Q: What does DFT (LDA) give for tetragonal Pt2CuGa (#139)?
A: The average DOS within approximately ±0.2 eV of the Fermi level is 0.249 states/eV per atom and the avg. Fermi velocity vF is 9.680 10⁵ m/s.